Simulation summary

DFT (PBEsol) predicts that monoclinic Cd1 S1 Se2 Te1 Zn3 [Cm] (remark: doubtful) has a static dielectric constant of 10.9.
DFT (PBEsol) gives tetragonal Cu2 In1 W1 [P4/mmm] (on the lattice of WIr2In) a computed band gap of 0.00 eV.
PET-OMat-S+D3(BJ) (machine-learned potential) predicts that tetragonal Al5 As4 Sb1 [I-4m2] (-0.5% uniaxial strain along [001]) has an energy relative to the unstrained cell of 0.127 meV/atom and a uniaxial stress, positive in tension of -0.328 GPa.
SOGGA gives tetragonal Ga1 Mg1 Ni2 [P4/mmm] (on the lattice of MgPd2Ga) a lowest optical phonon at the zone centre (negative if imaginary) of 89.42 cm⁻¹.
r²SCAN+D3(BJ) gives RbScC2O6 [R-3] an electron effective mass of 1.10 m_e.
DFT-LDA predicts that cubic Al1 Ni1 Ru1 Ti1 [F-43m] has a volume of 12.8 Å³/atom.
r²SCAN+rVV10 predicts that trigonal F6 Li1 Rb1 Zr1 [P312] (remark: doubtful) has a hole mass (harmonic mean over directions) of 5.790 m_e.
r²SCAN+D3(BJ) predicts that tetragonal H1 I1 Rb4 Te1 [I4mm] has a computed band gap of 2.58 eV.
HSE06 hybrid DFT predicts that Sr2Cu2Al [Immm] has an elastic Debye temperature of 230.4 K.
DFT (PBEsol) gives cubic Ag1 Cu1 In1 Y1 [F-43m] (on the lattice of ScAgCuIn) an electron-phonon coupling constant λ of 0.271 and an electrons' mean free path at 300 K of 11.23 nm.
DFT-LDA gives tetragonal Fe2 Pd1 Ti3 [P4/mmm] a density of states within about 0.4 eV of the Fermi level of 0.792 states/eV per atom.
DFT-LDA predicts that orthorhombic Ta2 Ti1 W1 [Immm] has a density of states within about 0.4 eV of the Fermi level of 1.180 states/eV per atom.